CuHgS2 in I-42d was studied in r2SCAN, where its ΔHf equals -0.21 eV/atom.

Within r2SCAN, rhombohedral PbZrO3 in No. 160 is found to have a ΔHf of -2.71 eV/atom.

MgNiZnSn in No. 216 was studied in r2SCAN, where its ΔHf equals 0.02 eV/atom.

Na3PO3S in No. 161 was studied in r2SCAN+rVV10, where its ΔHf equals -2.10 eV/atom.